crystal & space group & theory & result \\
\hline
Cs2AgScF6 & Fm-3m, No. 225 & r2SCAN & net spin moment 0.0 μB/atom \\
Cs2HgSnO4 & I-4, No. 82 & r²SCAN+rVV10 & V/N 21 Å^3/atom \\